Crystal; Symmetry; Case; Theory; Defect formation enthalpy ΔHf [eV]
ScPtGe; Pnma; neutral Pt vacancy, Pt-rich; r²SCAN; 2.58
GdPt2Zn3; No. 191; neutral point defect V_{Zn}, Zn-rich chemical potentials; r²SCAN; 1.40
Bi4GeS7; No. 164; neutral point defect V_{S}, S-rich chemical potentials; HSE06+D3; 1.63
Mg3WN4; No. 31; neutral point defect V_{N}, N-rich chemical potentials; r²SCAN; 4.25
Nd2IrCu; P21/m; neutral Cu vacancy, Cu-rich; r²SCAN; 0.40
chalcopyrite ZnGeAs2; -; neutral point defect V_{Zn}, Zn-rich chemical potentials; r²SCAN; 2.17
PmAg3Te3; R-3; neutral Te vacancy, Te-rich; r2SCAN+rVV10; 2.05
CuCd2GaSe4; No. 121; neutral point defect V_{Se}, Se-rich chemical potentials; r2SCAN+rVV10; 2.76
Na4BaGe2Si10B2O30; No. 2; neutral point defect V_{O}, O-rich chemical potentials; r²SCAN; 5.04
Pb3ZrTi2O9; Pmm2; neutral Pb vacancy, Pb-rich; r²SCAN; 4.15
NbGa3; I4/mmm; neutral Nb vacancy, Nb-rich; r²SCAN; 1.77
GaGeO3; No. 162; neutral point defect V_{O}, O-rich chemical potentials; r²SCAN; 4.28
Cd2ZnTe3; No. 9; neutral point defect V_{Te}, Te-rich chemical potentials; r2SCAN+rVV10; 2.64
LaMoO5; No. 14; neutral point defect V_{Mo}, Mo-rich chemical potentials; r²SCAN; 11.39
KInTe2; No. 140; neutral point defect V_{In}, In-rich chemical potentials; r²SCAN; 3.37
Zr3InN; No. 63; neutral point defect V_{N}, N-rich chemical potentials; r²SCAN; 4.91
beta-LaSc3(BO3)4; No. 155; neutral point defect V_{O}, O-rich chemical potentials; r²SCAN; 6.67
AgAuO2; No. 14; neutral point defect V_{O}, O-rich chemical potentials; r²SCAN; 1.73
CaVSiO5; No. 14; neutral point defect v_{Si}, Si-rich chemical potentials; r2SCAN+U; 7.86
Ga2TeSe2; No. 109; neutral point defect V_{Se}, Se-rich chemical potentials; r2SCAN+rVV10; 2.43
SrNi2(AsO4)2; R-3; neutral O vacancy, O-rich; r2SCAN+U; 2.19
Ag2ZnSnTe4; No. 82; neutral point defect V_{Zn}, Zn-rich chemical potentials; r2SCAN+rVV10; 1.56
MgCd2Te3; No. 9; neutral point defect V_{Cd}, Cd-rich chemical potentials; r2SCAN+rVV10; 3.17
InAsSe3; No. 160; neutral point defect V_{Se}, Se-rich chemical potentials; HSE06+D3; 1.36
Dy2Ta3Ge4; No. 14; neutral point defect V_{Ta}, Ta-rich chemical potentials; r²SCAN; 2.17
pyrophanite (MnTiO3); R-3; neutral O vacancy, O-rich; r2SCAN0; 6.00
HfPtZn; No. 63; neutral point defect V_{Zn}, Zn-rich chemical potentials; r²SCAN; 1.28
Pb2ZrTiO6; No. 99; neutral point defect V_{O}, O-rich chemical potentials; r2SCAN+U; 5.52
NaBeMnF5; P-1; neutral Mn vacancy, Mn-rich; r2SCAN+U; 5.02
AgPtSbS2; No. 36; neutral point defect V_{S}, S-rich chemical potentials; r²SCAN; 1.54
LiBaN; No. 62; neutral point defect V_{N}, N-rich chemical potentials; r²SCAN; 2.38
Mg4HfN4; Cmcm; neutral N vacancy, N-rich; r²SCAN; 4.12